Relaxed structures from a DFT study of an ordered monolayer of the carboxylic acid C12H25NO2 (R-COOH → RCOO* + ½ H2, R = 11-aminoundecyl) on bare TiN(100)

They can include metastable forms, forms that only their symmetry keeps from distorting, and reference structures, such as a clean host or a free molecule. Many lattices were held, and may come from another functional. Learned potentials proposed many of the starting structures, and made any amorphous part.

A slab (24 C, 48 H, 22 N, 4 O and 20 Ti atoms), relaxed in rev-vdW-DF2 with the first 20 atoms held:
118
Lattice="0 10.77 0 -4.1423 -0.8285 0 0 0 42" pbc="T T F"
Ti -2.071 -0.414 1
N 0 0 1
N -2.485 1.657 1
Ti -0.414 2.071 1
Ti -2.9 3.728 1
N -0.828 4.142 1
N -3.314 5.799 1
Ti -1.243 6.213 1
Ti -3.728 7.87 1
N -1.657 8.285 1
N -2.071 -0.414 3.112
Ti 0 0 3.112
Ti -2.485 1.657 3.112
N -0.414 2.071 3.112
N -2.9 3.728 3.112
Ti -0.828 4.142 3.112
Ti -3.314 5.799 3.112
N -1.243 6.214 3.112
N -3.728 7.87 3.112
Ti -1.657 8.285 3.112
N -2.488 1.653 5.249
Ti -0.413 2.05 5.219
Ti -2.904 3.73 5.231
N -0.832 4.142 5.236
Ti -1.251 6.232 5.223
Ti -3.72 7.877 5.241
Ti -2.06 10.351 5.239
N -3.319 5.802 5.254
N -1.65 8.29 5.268
N -4.134 9.938 5.266
Ti -0.841 4.14 7.225
N -0.44 2.087 7.296
N -1.261 6.188 7.301
N -3.702 7.888 7.327
N -2.039 10.349 7.321
Ti -4.122 -0.817 7.389
Ti -2.492 1.66 7.352
N -2.911 3.726 7.357
Ti -3.321 5.794 7.366
Ti -1.634 8.281 7.39
O -3.949 -0.474 9.441
O -2.733 1.439 9.373
O -3.634 5.901 9.402
O -1.346 8.039 9.441
C -3.375 0.523 9.994
C -0.439 7.342 10.008
C -3.431 0.642 11.502
H -2.332 2.497 11.501
C -0.461 7.24 11.517
H -4.066 2.699 11.742
H -3.412 8.206 11.734
H -3.843 5.674 11.821
H -1.453 6.863 11.828
H -2.64 -0.031 11.889
H -0.244 1.046 11.851
H -1.003 9.294 11.917
C -3.203 2.063 12.021
C -0.185 8.598 12.176
H -1.918 4.003 13.443
C -2.973 2.116 13.529
C -0.03 8.488 13.693
H -2.102 1.476 13.78
H -3.62 4.15 13.903
H -3.344 6.96 13.924
H -3.009 9.469 13.875
H -3.834 1.674 14.067
C -2.714 3.53 14.052
H -0.942 8.036 14.133
H -0.595 10.524 14.159
C -3.892 9.007 14.357
C -2.31 3.558 15.526
H -1.304 5.477 15.453
H -1.392 2.951 15.661
H -2.522 0.005 15.943
C -3.646 8.931 15.864
H -2.991 5.561 15.982
H -3.092 3.06 16.131
C -2.064 4.963 16.076
H -2.785 8.262 16.059
H -0.101 1.022 16.294
H -0.375 9.293 16.365
C -3.371 -0.465 16.477
C -1.607 4.961 17.535
H -0.633 6.896 17.494
H -0.672 4.372 17.623
C -3.066 -0.489 17.975
H -1.927 1.349 17.987
H -2.316 6.941 18.036
H -2.359 4.429 18.15
C -1.378 6.357 18.113
H -2.194 9.625 18.161
H -3.648 1.563 18.326
C -2.78 0.905 18.536
H -3.916 9.828 18.522
H -4.056 7.432 19.541
H -4.121 4.921 19.647
C -0.914 6.338 19.57
C -2.483 0.931 20.036
H -1.352 2.776 19.986
C -0.678 7.734 20.148
H -1.6 8.339 20.064
H -1.664 5.806 20.186
H -1.619 0.278 20.263
H -3.072 3.001 20.327
C -2.207 2.346 20.546
H -3.342 0.5 20.588
C -0.23 7.715 21.606
H -3.344 8.679 21.616
H -3.485 6.226 21.708
C -1.906 2.415 22.038
H -0.873 4.203 21.992
N -0.008 9.088 22.091
H -1.028 7.263 22.224
H -1.046 1.748 22.264
N -1.7 3.813 22.455
H -2.767 2.017 22.605
H -3.919 8.256 23.087
H -1.514 3.865 23.46

A slab (24 C, 48 H, 22 N, 4 O and 20 Ti atoms), relaxed in rev-vdW-DF2 with the first 20 atoms held:
118
Lattice="5.7992 3.3138 0 -3.3138 5.7992 0 0 0 42" pbc="T T F"
N 0 0 1
Ti -0.414 2.071 1
N 1.657 2.485 1
Ti 3.728 2.9 1
N -0.828 4.142 1
Ti 1.243 4.556 1
N 3.314 4.971 1
Ti -1.243 6.213 1
N 0.828 6.628 1
Ti 2.9 7.042 1
Ti 0 0 3.112
N -0.414 2.071 3.112
Ti 1.657 2.485 3.112
N 3.728 2.9 3.112
Ti -0.828 4.142 3.112
N 1.243 4.557 3.112
Ti 3.314 4.971 3.112
N -1.243 6.213 3.112
Ti 0.828 6.628 3.112
N 2.9 7.042 3.112
Ti -0.387 2.063 5.228
Ti 3.721 2.873 5.227
Ti 1.216 4.563 5.229
N 3.314 4.971 5.238
Ti -1.245 6.211 5.245
Ti 2.908 7.069 5.229
N 1.659 2.488 5.261
N 5.796 3.315 5.265
N -0.83 4.138 5.265
N 0.832 6.625 5.261
Ti 3.314 4.973 7.215
N -0.429 2.046 7.308
N 3.703 2.915 7.309
N 1.258 4.581 7.319
N 2.924 7.027 7.318
Ti 1.644 2.489 7.382
Ti -0.812 4.142 7.39
N -1.244 6.209 7.384
Ti 0.831 6.637 7.38
Ti 2.485 9.093 7.392
O 1.384 2.7 9.419
O -0.583 3.832 9.441
O 1.026 6.921 9.413
O 2.171 8.879 9.443
C 0.353 3.178 10.011
C 1.485 7.955 10.004
H 3.995 5.567 11.418
H -0.508 6.761 11.429
C 0.255 2.911 11.496
H 3.879 3.282 11.521
C 1.145 8.138 11.468
H 0.763 1.949 11.675
H 0.86 3.683 12.011
H -1.602 3.895 12.037
H 2.083 8.335 12.018
C -1.163 2.883 12.066
H 0.967 6.083 12.117
C 0.345 6.997 12.088
H 2.614 4.871 13.446
H -1.856 6.011 13.445
H -0.671 1.339 13.495
C -1.167 2.33 13.492
H 2.575 2.474 13.459
C -0.149 7.336 13.494
H -0.545 2.979 14.141
C 3.243 5.5 14.107
C -1.001 6.232 14.116
H 2.749 6.49 14.148
H -0.41 5.298 14.169
H 0.714 7.549 14.157
H 1.197 1.717 15.454
H 3.778 3.901 15.461
H 1.266 4.078 15.459
C 3.272 4.884 15.506
C -1.528 6.58 15.507
H 2.556 8.579 15.453
C 1.887 4.71 16.125
C -2.386 5.477 16.123
H -1.797 4.54 16.17
H 3.893 5.517 16.172
H 1.38 5.693 16.172
H -0.673 6.795 16.179
H -0.19 0.948 17.473
H 2.424 3.107 17.476
H -0.087 3.28 17.463
C 1.917 4.09 17.521
C -2.909 5.814 17.518
H 1.182 7.803 17.458
C 0.528 3.915 18.132
C 2.041 8.014 18.127
H 2.533 4.721 18.191
H 0.02 4.897 18.171
H -2.054 6.029 18.189
H 2.635 7.081 18.163
H 1.039 2.311 19.495
C 0.546 3.301 19.532
H 4.224 3.458 19.495
H 4.322 5.833 19.461
H -0.172 6.979 19.457
C 1.52 8.335 19.528
C -0.855 3.15 20.124
C 0.688 7.197 20.118
H 1.171 3.93 20.196
H -1.342 4.143 20.167
H 1.302 6.276 20.154
H 2.379 8.558 20.192
H -0.405 1.531 21.485
C -0.86 2.536 21.518
H 2.832 2.593 21.488
C 0.159 7.494 21.516
N 3.558 5.713 22.012
N -0.649 6.366 22.008
H -0.068 5.524 22.07
H 3.121 6.638 22.078
H -0.213 3.151 22.185
H 1.019 7.743 22.18
H -1 6.554 22.95
H 3.547 5.313 22.953

A slab (24 C, 48 H, 22 N, 4 O and 20 Ti atoms), relaxed in rev-vdW-DF2 with the first 20 atoms held:
118
Lattice="5.7992 3.3138 0 -3.3138 5.7992 0 0 0 42" pbc="T T F"
N 0 0 1
Ti -0.414 2.071 1
N 1.657 2.485 1
Ti 3.728 2.9 1
N -0.828 4.142 1
Ti 1.243 4.556 1
N 3.314 4.971 1
Ti -1.243 6.213 1
N 0.828 6.628 1
Ti 2.9 7.042 1
Ti 0 0 3.112
N -0.414 2.071 3.112
Ti 1.657 2.485 3.112
N 3.728 2.9 3.112
Ti -0.828 4.142 3.112
N 1.243 4.557 3.112
Ti 3.314 4.971 3.112
N -1.243 6.213 3.112
Ti 0.828 6.628 3.112
N 2.9 7.042 3.112
N 0 0 5.236
Ti -0.406 2.097 5.227
Ti 3.701 2.908 5.226
Ti 1.245 4.553 5.243
Ti -1.217 6.206 5.227
Ti 2.892 7.016 5.226
N 1.655 2.482 5.263
N -0.832 4.144 5.258
N 3.318 4.97 5.262
N 0.831 6.631 5.258
Ti 5.796 3.314 7.211
N -0.389 2.057 7.306
N 3.743 2.923 7.313
N -1.258 6.187 7.306
N 2.875 7.057 7.314
Ti 1.678 2.484 7.39
Ti -0.834 4.13 7.377
N 1.247 4.554 7.38
Ti 3.314 4.988 7.385
Ti 0.821 6.629 7.374
O 1.895 2.159 9.447
O -1.042 3.863 9.417
O 3.617 5.215 9.429
O 0.545 6.824 9.402
C -1.517 2.827 10.002
C -0.493 7.266 9.999
H 5.24 3.968 11.344
H 0.694 5.233 11.365
C -1.236 2.702 11.482
H -1.611 6.321 11.507
C -0.667 6.896 11.457
H -0.276 3.212 11.664
H 2.463 2.024 12.031
H 3.599 4.136 11.976
C 4.608 4.584 12.013
C 0.479 6.077 12.044
H 3.79 6.6 12.019
H 1.399 6.689 12.063
H 1.465 3.836 13.325
H 2.65 8.339 13.32
C -0.631 1.231 13.435
H 0.353 1.738 13.448
H -0.779 4.985 13.426
C 0.168 5.56 13.448
H 4.347 2.632 14.032
C 5.33 3.139 14.005
C 1.275 4.678 14.021
H 4.515 5.137 14.106
H 2.219 5.254 14.063
H -0.012 6.411 14.135
H 2.233 2.383 15.28
H 3.464 6.936 15.284
H 0.008 3.553 15.367
C 0.956 4.123 15.408
C -3.162 5.614 15.401
H -2.184 6.131 15.37
C 2.059 3.23 15.973
H 3.008 3.798 16.006
H 1.849 7.007 16.002
C 2.826 7.526 15.973
H 5.315 3.72 16.089
H 0.776 4.964 16.107
H 4.263 5.517 17.234
H -0.297 6.739 17.24
H 0.799 2.117 17.337
H -1.37 4.71 17.338
C 1.749 2.684 17.366
C -2.351 4.198 17.368
C 2.855 1.793 17.927
H 3.807 2.357 17.945
H 2.647 5.592 17.947
C 3.628 6.104 17.928
H 1.577 3.533 18.058
H 2.816 8.101 18.062
H 5.078 4.074 19.152
H 0.499 5.311 19.183
C -1.559 2.753 19.327
H -0.577 3.265 19.305
H -1.713 6.496 19.314
C -0.76 7.056 19.326
H 3.444 4.129 19.84
C 4.425 4.641 19.841
C 0.349 6.162 19.877
H 1.307 6.713 19.911
H 2.396 2.113 20.015
H 3.604 6.64 20.027
H 1.186 3.919 21.086
C 5.013 4.564 21.244
H -0.96 5.124 21.243
H 0.186 1.775 21.265
C 0.037 5.61 21.264
H 4.381 2.638 21.623
N 5.262 3.161 21.614
N 1.122 4.722 21.721
H 4.334 5.098 21.943
H -0.036 6.446 21.987
H 0.898 4.334 22.641
H 2.335 8.892 22.558

A slab (12 C, 24 H, 13 N, 2 O and 12 Ti atoms), relaxed in rev-vdW-DF2 with the first 12 atoms held:
63
Lattice="-3.3138 5.7992 0 -4.1423 -0.8285 0 0 0 42" pbc="T T F"
Ti -2.071 -0.414 1
N 0 0 1
Ti -4.557 1.243 1
N -2.485 1.657 1
N -4.971 3.314 1
Ti -2.9 3.728 1
N -2.071 -0.414 3.112
Ti 0 0 3.112
N -4.557 1.243 3.112
Ti -2.485 1.657 3.112
Ti -4.971 3.314 3.112
N -2.9 3.728 3.112
Ti -2.079 -0.398 5.231
Ti -4.548 1.223 5.23
N -4.972 3.312 5.248
Ti -2.902 3.729 5.247
N -2.483 1.662 5.258
N -3.316 5.793 5.262
Ti -4.974 3.314 7.244
N -4.539 1.262 7.314
N -5.402 5.363 7.32
Ti -2.478 1.652 7.374
N -2.902 3.728 7.384
Ti -3.326 5.795 7.383
O -0.291 0.219 9.434
O -2.14 1.535 9.415
C -1.146 0.981 10.001
H -4.066 2.347 11.014
H -5.812 2.527 11.284
C -0.95 1.319 11.459
C -4.907 2.006 11.647
H -4.217 -0.062 11.836
H -1.838 0.982 12.024
H -3.654 4.25 12.688
H -5.389 4.396 13.001
C -4.64 2.37 13.105
C -4.471 3.871 13.333
H -3.729 1.845 13.457
H -5.467 1.995 13.74
H -4.066 -0.497 14.412
H -1.658 0.434 14.744
C -4.181 4.22 14.793
C -0.726 -0.081 15.054
H -3.253 3.704 15.113
H -4.988 3.812 15.433
H -3.666 1.356 16.135
C -0.428 0.255 16.515
H -5.402 1.42 16.464
C -4.459 0.926 16.778
H -6.939 4.73 16.818
H -1.216 -0.173 17.163
H -3.323 3.226 17.832
C -4.173 1.278 18.239
H -5.062 3.256 18.151
H -3.216 0.812 18.55
C -4.112 2.787 18.473
H -4.955 0.831 18.883
H -3.106 5.064 19.553
C -3.846 3.173 19.923
N -3.875 4.636 20.08
H -2.89 2.707 20.248
H -4.638 2.747 20.565
H -3.729 4.9 21.057

A slab (12 C, 24 H, 13 N, 2 O and 12 Ti atoms), relaxed in rev-vdW-DF2 with the first 12 atoms held:
63
Lattice="-3.3138 5.7992 0 -4.1423 -0.8285 0 0 0 42" pbc="T T F"
Ti -2.071 -0.414 1
N 0 0 1
Ti -4.557 1.243 1
N -2.485 1.657 1
N -4.971 3.314 1
Ti -2.9 3.728 1
N -2.071 -0.414 3.112
Ti 0 0 3.112
N -4.557 1.243 3.112
Ti -2.485 1.657 3.112
Ti -4.971 3.314 3.112
N -2.9 3.728 3.112
N 0 0.001 5.247
Ti -4.566 1.263 5.229
Ti -2.893 3.71 5.23
Ti -5.384 5.383 5.247
N -2.487 1.651 5.257
N -4.969 3.32 5.264
Ti -3.313 5.797 7.242
N -4.576 1.223 7.312
N -2.884 3.75 7.319
Ti -2.492 1.662 7.371
Ti -4.961 3.318 7.389
N -5.383 5.384 7.385
O -2.841 1.77 9.406
O -4.698 3.068 9.443
C -3.863 2.27 9.99
H -4.091 -0.281 11.01
C -4.108 1.843 11.423
H -2.519 0.381 11.452
H -5.187 1.936 11.625
C -3.594 0.429 11.701
H -3.601 2.569 12.089
H -2.777 4.497 12.679
C -3.81 -0.032 13.14
H -5.414 4.448 13.169
H -0.75 0.764 13.372
C -6.497 4.398 13.399
H -3.373 0.708 13.84
H -2.296 2.617 14.354
H -4.944 2.602 14.825
C -6.688 3.884 14.824
C -6.023 2.53 15.066
H -3.627 4.641 15.052
H -6.28 4.625 15.539
H -1.837 0.741 16.002
H -4.467 0.702 16.458
C -2.049 2.837 16.492
C -1.401 1.472 16.712
H -3.127 2.777 16.741
H -5.752 2.732 17.206
H -4.756 4.651 17.604
C -1.557 0.947 18.14
H -3.203 5.366 18.052
C -4.279 5.349 18.316
H -2.632 0.929 18.406
H -1.073 1.659 18.839
H -3.006 3.327 19.463
C -4.438 4.791 19.725
N -3.98 3.394 19.78
H -5.506 4.809 20.009
H -3.909 5.462 20.439
H -3.999 3.041 20.739

A slab (12 C, 24 H, 13 N, 2 O and 12 Ti atoms), relaxed in rev-vdW-DF2 with the first 12 atoms held:
63
Lattice="-3.3138 5.7992 0 -4.1423 -0.8285 0 0 0 42" pbc="T T F"
Ti -2.071 -0.414 1
N 0 0 1
Ti -4.557 1.243 1
N -2.485 1.657 1
N -4.971 3.314 1
Ti -2.9 3.728 1
N -2.071 -0.414 3.112
Ti 0 0 3.112
N -4.557 1.243 3.112
Ti -2.485 1.657 3.112
Ti -4.971 3.314 3.112
N -2.9 3.728 3.112
Ti -4.556 1.24 5.247
N -2.485 1.658 5.246
Ti -2.909 3.748 5.229
Ti -5.379 5.367 5.23
N -4.141 -0.823 5.264
N -4.974 3.308 5.257
Ti -2.485 1.655 7.242
N -2.056 -0.393 7.32
N -2.92 3.708 7.311
Ti -4.132 -0.824 7.388
N -4.555 1.241 7.385
Ti -4.979 3.319 7.37
O -5.331 3.422 9.408
O -7.186 4.724 9.442
C -6.356 3.919 9.988
H -2.45 2.189 10.989
H -5.024 2.02 11.448
C -2.472 4.309 11.416
H -3.554 4.398 11.604
C -1.959 2.894 11.688
H -6.118 4.204 12.093
H -1.965 0.332 12.64
C -2.187 2.423 13.123
H -4.615 0.283 13.162
H -3.271 2.385 13.344
C -1.558 1.054 13.375
H -5.902 2.331 13.832
H -4.793 4.236 14.285
C -1.769 0.52 14.79
H -3.327 5.055 14.824
H -2.854 0.437 14.998
C -4.413 4.967 15.026
H -1.381 1.254 15.524
H -4.336 2.333 15.928
H -2.866 3.158 16.444
C -4.625 4.416 16.435
H -5.711 4.32 16.629
C -3.948 3.066 16.662
H -4.255 5.145 17.182
H -3.819 0.443 17.55
H -2.353 1.278 18.077
C -4.134 2.517 18.077
C -3.433 1.176 18.287
H -5.215 2.409 18.289
H -3.759 3.256 18.812
H -6.429 4.483 19.171
C -3.61 0.608 19.691
H -4.691 0.446 19.887
N -6.12 5.184 19.852
H -3.249 1.348 20.429
H -6.29 4.769 20.772

A slab (24 C, 48 H, 30 N, 4 O and 28 Ti atoms), relaxed in rev-vdW-DF2 with the first 28 atoms held:
134
Lattice="-5.7992 7.4561 0 -5.7992 -3.3138 0 0 0 42" pbc="T T F"
Ti -6.214 -1.243 1
N -4.142 -0.829 1
Ti -2.071 -0.414 1
N 0 0 1
N -6.628 0.828 1
Ti -4.557 1.243 1
N -2.485 1.657 1
N -9.113 2.485 1
Ti -7.042 2.9 1
N -4.971 3.314 1
Ti -2.9 3.728 1
Ti -9.527 4.556 1
N -7.456 4.971 1
Ti -5.385 5.385 1
N -6.214 -1.243 3.112
Ti -4.142 -0.829 3.112
N -2.071 -0.414 3.112
Ti 0 0 3.112
Ti -6.628 0.828 3.112
N -4.557 1.243 3.112
Ti -2.485 1.657 3.112
Ti -9.113 2.485 3.112
N -7.042 2.9 3.112
Ti -4.971 3.314 3.112
N -2.9 3.728 3.112
N -9.527 4.557 3.112
Ti -7.456 4.971 3.112
N -5.385 5.385 3.112
Ti -6.193 -1.236 5.226
Ti -2.066 -0.41 5.233
Ti -4.572 1.236 5.226
N -2.484 1.657 5.249
N -9.111 2.488 5.243
Ti -7.021 2.891 5.219
Ti -2.91 3.723 5.233
Ti -9.548 4.566 5.225
N -7.46 4.969 5.244
Ti -5.386 5.388 5.23
N -4.135 -0.825 5.257
N -0.003 0.001 5.265
N -6.634 0.825 5.252
N -4.969 3.313 5.265
Ti -2.489 1.656 7.24
Ti -9.122 2.473 7.233
Ti -7.448 4.983 7.232
N -6.23 -1.227 7.311
N -4.537 1.233 7.318
N -7.071 2.915 7.298
N -9.501 4.538 7.322
Ti -5.785 -3.299 7.39
Ti -4.131 -0.836 7.374
N -2.066 -0.412 7.375
Ti -6.621 0.826 7.357
Ti -4.98 3.302 7.385
N -2.909 3.723 7.376
N -5.384 5.389 7.384
O -4.34 -1.069 9.417
O -6.542 1.141 9.39
O -5.656 -2.916 9.451
O -5.345 3.067 9.455
C -5.143 -1.877 9.997
C -6.16 2.222 9.959
H -8.732 3.033 10.397
H -7.551 -0.97 10.82
H -8.592 1.346 10.92
C -8.339 2.382 11.206
C -6.81 2.526 11.288
C -5.554 -1.551 11.416
H -1.626 0.673 11.4
C -7.078 -1.609 11.589
H -6.521 3.54 11.604
H -5.162 -0.55 11.66
H -5.224 6.178 11.687
H -6.421 1.812 12.037
H -5.072 -2.274 12.1
H -3.783 2.491 12.402
H -4.828 4.631 12.441
C -9.022 2.752 12.523
C -4.712 5.725 12.559
H -8.881 3.832 12.72
C -1.724 2.166 12.977
H -7.256 -0.082 13.119
H -3.47 0.904 13.117
H -7.398 6.235 13.059
C -3.223 1.98 13.21
H -8.513 2.223 13.354
H -6.961 -1.707 13.75
H -6.99 4.728 13.89
C -6.87 5.827 13.944
C -5.385 6.175 13.857
H -5.779 2.645 14
H -11.059 3.955 13.977
H -3.764 -1.145 14.455
C -3.706 2.492 14.57
H -3.525 3.583 14.64
H -4.855 5.721 14.718
H -5.352 1.104 14.753
C -5.185 2.198 14.819
C -7.536 6.343 15.221
C -3.207 -1.511 15.341
H -1.651 -0.011 15.26
H -9.088 4.841 15.312
H -3.095 2.028 15.37
H -7.777 2.794 15.461
H -5.921 -1.095 15.877
H -6.982 5.971 16.105
C -5.734 2.713 16.15
H -5.593 3.81 16.206
H -7.354 1.283 16.272
C -7.217 2.382 16.323
C -3.884 -0.996 16.613
H -3.841 0.11 16.634
H -5.371 -2.566 16.696
C -5.334 -1.461 16.743
H -9.865 2.98 16.835
H -5.153 2.283 16.991
H -3.307 -1.338 17.495
H -2.195 2.039 17.513
C -7.843 2.911 17.614
H -9.463 1.476 17.683
C -9.333 2.576 17.716
H -7.713 4.01 17.656
C -6.021 -1.017 18.038
H -6.094 0.085 18.071
H -1.505 0.714 18.199
N -1.561 1.737 18.259
H -7.305 2.494 18.487
H -5.391 -1.304 18.899
H -5.833 5.182 18.893
N -5.651 6.189 18.948
C -9.996 3.12 18.975
H -9.844 4.213 19.025
H -6.084 6.513 19.817
H -9.494 2.686 19.865

A slab (24 C, 48 H, 30 N, 4 O and 28 Ti atoms), relaxed in rev-vdW-DF2 with the first 28 atoms held:
134
Lattice="-5.7992 7.4561 0 -5.7992 -3.3138 0 0 0 42" pbc="T T F"
Ti -6.214 -1.243 1
N -4.142 -0.829 1
Ti -2.071 -0.414 1
N 0 0 1
N -6.628 0.828 1
Ti -4.557 1.243 1
N -2.485 1.657 1
N -9.113 2.485 1
Ti -7.042 2.9 1
N -4.971 3.314 1
Ti -2.9 3.728 1
Ti -9.527 4.556 1
N -7.456 4.971 1
Ti -5.385 5.385 1
N -6.214 -1.243 3.112
Ti -4.142 -0.829 3.112
N -2.071 -0.414 3.112
Ti 0 0 3.112
Ti -6.628 0.828 3.112
N -4.557 1.243 3.112
Ti -2.485 1.657 3.112
Ti -9.113 2.485 3.112
N -7.042 2.9 3.112
Ti -4.971 3.314 3.112
N -2.9 3.728 3.112
N -9.527 4.557 3.112
Ti -7.456 4.971 3.112
N -5.385 5.385 3.112
Ti -6.195 -1.241 5.235
Ti -2.076 -0.414 5.231
Ti -8.679 0.426 5.218
Ti -4.579 1.217 5.235
N -2.489 1.657 5.246
N -9.112 2.489 5.25
Ti -7.058 2.885 5.216
N -4.969 3.313 5.242
Ti -9.544 4.559 5.228
N -7.453 4.972 5.244
Ti -5.365 5.409 5.225
N -4.139 -0.83 5.27
N -0.007 0.003 5.259
N -6.628 0.826 5.263
Ti -2.495 1.642 7.233
Ti -4.97 3.317 7.224
Ti -7.449 4.985 7.23
N -6.244 -1.23 7.315
N -7.019 2.923 7.311
N -2.919 3.705 7.314
N -9.499 4.546 7.312
Ti -4.154 -0.836 7.402
N -2.075 -0.417 7.373
Ti -6.64 0.841 7.383
N -4.56 1.251 7.393
Ti -9.099 2.486 7.358
Ti -11.583 4.133 7.377
N -5.383 5.377 7.38
O -5.658 -3.006 9.4
O -8.815 2.339 9.382
O -4.395 -1.126 9.462
O -6.995 0.985 9.476
C -5.157 -1.997 10.004
C -7.971 1.611 10.012
H -4.499 4.58 10.91
H -1.84 1.218 10.973
C -5.555 -1.818 11.457
C -8.234 1.495 11.498
H -1.068 -0.22 11.626
H -5.54 -0.737 11.672
C -1.127 0.876 11.748
H -3.832 3.149 11.723
C -3.854 4.255 11.746
H -8.171 2.518 11.912
H -7.455 0.884 11.979
H -4.77 -2.277 12.091
H -6.504 4.465 12.313
H -3.719 0.863 12.454
H -10.312 2.538 13.034
C -4.493 4.744 13.044
C -1.697 1.223 13.121
H -7.558 -0.992 13.232
C -5.916 4.218 13.221
H -3.011 -0.487 13.342
C -3.086 0.618 13.331
H -5.895 3.112 13.28
H -8.64 4.442 13.727
H -5.791 0.772 13.878
H -1.012 0.88 13.922
H -3.875 4.457 13.917
C -6.63 4.783 14.448
H -6.674 5.887 14.37
C -3.783 1.103 14.601
H -3.837 2.208 14.586
C -8.04 4.229 14.635
H -7.994 3.124 14.713
H -5.142 -0.571 14.823
C -5.19 0.534 14.778
H -10.769 4.399 15.164
H -7.912 0.702 15.293
H -6.029 4.57 15.355
H -3.167 0.848 15.486
H -3.032 -1.561 15.764
C -8.759 4.794 15.859
C -5.908 1.07 16.015
H -5.969 2.174 15.95
H -10.078 3.106 16.149
C -10.153 4.208 16.066
C -7.311 0.497 16.201
H -7.251 -0.607 16.274
H -1.27 0.156 16.612
H -4.229 3.927 16.704
H -8.15 4.615 16.766
H -5.305 0.863 16.922
H -5.178 -1.598 17.199
C -5.071 -2.695 17.298
H -8.126 2.151 17.331
C -8.037 1.051 17.426
C -0.646 -0.011 17.513
C -3.626 3.757 17.619
H -6.349 6.349 17.617
H -3.55 2.66 17.734
H -3.247 -0.035 18.075
H -6.233 3.81 18.095
H -10.239 4.6 18.193
H -7.421 0.878 18.329
H -1.474 1.638 18.632
C -1.379 0.534 18.733
H -4.425 5.435 18.712
C -4.375 4.328 18.817
N -2.666 -0.155 18.91
N -5.69 3.688 18.956
H -0.77 0.353 19.637
H -3.193 0.253 19.686
H -6.234 4.136 19.699
H -3.8 4.125 19.738

A slab (24 C, 48 H, 30 N, 4 O and 28 Ti atoms), relaxed in rev-vdW-DF2 with the first 28 atoms held:
134
Lattice="-5.7992 7.4561 0 -5.7992 -3.3138 0 0 0 42" pbc="T T F"
Ti -6.214 -1.243 1
N -4.142 -0.829 1
Ti -2.071 -0.414 1
N 0 0 1
N -6.628 0.828 1
Ti -4.557 1.243 1
N -2.485 1.657 1
N -9.113 2.485 1
Ti -7.042 2.9 1
N -4.971 3.314 1
Ti -2.9 3.728 1
Ti -9.527 4.556 1
N -7.456 4.971 1
Ti -5.385 5.385 1
N -6.214 -1.243 3.112
Ti -4.142 -0.829 3.112
N -2.071 -0.414 3.112
Ti 0 0 3.112
Ti -6.628 0.828 3.112
N -4.557 1.243 3.112
Ti -2.485 1.657 3.112
Ti -9.113 2.485 3.112
N -7.042 2.9 3.112
Ti -4.971 3.314 3.112
N -2.9 3.728 3.112
N -9.527 4.557 3.112
Ti -7.456 4.971 3.112
N -5.385 5.385 3.112
Ti -6.212 -1.242 5.235
Ti -2.092 -0.413 5.229
N -6.628 0.831 5.246
Ti -4.537 1.243 5.231
N -9.113 2.485 5.241
Ti -7.021 2.916 5.234
Ti -2.92 3.709 5.215
Ti -9.51 4.576 5.215
Ti -5.405 5.367 5.231
N -5.799 7.453 5.245
N -4.148 -0.828 5.263
N -2.479 1.657 5.258
N -4.97 3.31 5.263
N -7.458 4.974 5.257
Ti -0.006 0.003 7.233
Ti -6.62 0.827 7.234
Ti -9.114 2.485 7.223
N -2.057 -0.393 7.311
N -8.683 0.442 7.306
N -4.57 1.225 7.323
N -9.548 4.53 7.311
N -6.21 -1.243 7.384
Ti -4.138 -0.843 7.384
Ti -2.494 1.671 7.375
N -7.048 2.889 7.388
Ti -4.969 3.315 7.388
Ti -7.461 4.956 7.371
N -5.379 5.394 7.374
O -2.737 1.926 9.418
O -4.631 3.175 9.45
O -7.732 5.184 9.384
O -3.781 -0.959 9.457
C -2.724 -1.454 9.973
C -3.632 2.618 10.017
H -6.081 6.397 10.597
H -7.125 -0.369 11.132
H -0.829 0.532 11.175
C -2.301 -1.068 11.37
C -6.646 6.906 11.398
C -3.446 2.799 11.511
H -7.857 1.158 11.656
H -3.012 -0.341 11.791
C -7.856 0.065 11.837
H -4.261 3.425 11.908
H -9.761 3.469 11.915
H -3.536 1.798 11.971
H -8.154 5.469 11.976
H -5.318 -0.078 12.686
C -5.959 6.604 12.729
H -4.517 -2.554 12.797
C -10.319 3.795 12.816
H -5.964 5.507 12.879
C -7.388 -0.234 13.261
H -7.575 3.513 13.335
H -1.624 1.984 13.422
C -5.965 0.261 13.521
H -5.944 1.368 13.488
H -0.748 -0.428 13.566
H -8.084 0.206 14.002
H -9.594 2.186 14.062
C -9.6 3.293 14.07
H -3.316 -0.04 14.191
C -8.168 3.804 14.225
H -8.172 4.911 14.245
C -5.37 -0.228 14.843
H -5.442 3.49 14.768
H -5.384 -1.336 14.856
H -10.187 3.584 14.964
C -3.936 0.258 15.059
H -3.92 1.365 15.074
H -7.469 2.179 15.483
C -7.472 3.285 15.484
H -1.255 -0.043 15.643
C -6.042 3.799 15.648
H -6.043 4.907 15.638
H -6.007 0.093 15.691
H -3.32 3.441 16.182
H -3.287 -1.384 16.309
C -3.286 -0.276 16.337
H -8.07 3.584 16.369
C -1.856 0.226 16.534
H -1.848 1.332 16.58
H -5.386 2.197 16.949
C -5.357 3.303 16.923
C -3.913 3.786 17.05
H -10.778 4.149 17.001
H -3.89 4.893 17.01
H -3.906 0.004 17.212
H -6.946 6.01 17.71
C -1.165 -0.34 17.775
H -5.937 3.64 17.806
C -5.536 -3.133 17.943
H -5.553 -2.036 18.087
H -3.18 2.214 18.332
C -3.227 3.317 18.329
H -8.689 4.007 18.322
N -7.648 0.516 18.395
H -7.664 1.533 18.529
H -1.76 -0.095 18.678
H -4.79 5.876 18.947
C -10.566 3.658 19.087
H -7.166 0.134 19.214
H -3.849 3.611 19.202
N -9.161 4.066 19.23
H -9.105 5.051 19.505
H -11.072 3.852 20.049
